Simulation summary

We ran GGA-PBE on a (1 0 0)-oriented monoclinic InAl₆ surface in C2/m (film thickness 14.2 Å) and found that its near-Fermi-level density of states (DOS, window half-width ≈ 0.2 eV) is 0.439 states/eV per atom.

We ran AM05 on cubic Cs₄IBr₃ in Im-3m and found that its polycrystalline P-wave velocity is 2.353 km s⁻¹, its polycrystalline transverse sound velocity is 1.363 km s⁻¹ and its Debye temperature ΘD from the average sound velocity is 129.3 K.

When a neutral S vacancy (site 3 of 3) in NbWS3Se in P3m1 (under +2% of biaxial strain in the (0001) plane, 24-atom cell, from the pure elements) is calculated with SevenNet-0 (machine-learned potential) (remark: doubtful: it includes the strain energy of another functional's geometry), the formation energy E_f is 3.13 eV.

We ran GGA-PBE on a (11-20)-oriented delafossite LaCuO₂ surface (film thickness 5.7 Å) and found that its EA is 1.53 eV.

When the (100) surface of Pd4S in P-421c (10.2 Å film) is calculated with r²SCAN, the WF is 4.80 eV.

When tetragonal HfZrTi₂O₈ in I-4 is calculated with GLLB-SC, the hole effective mass (harmonic mean over directions) is 2.048 m0.

We ran r²SCAN on a (0 0 1)-oriented monoclinic BaTeO₃ surface in P2₁/m (film thickness 6.8 Å) and found that its IP is 5.34 eV.

We ran PET-OMat-S (machine-learned potential) on Cu at the Pt position in L12 Fe₃Pt in Pm-3m (1 of 8 replaced) and found that its ΔE_sub is 0.91 eV.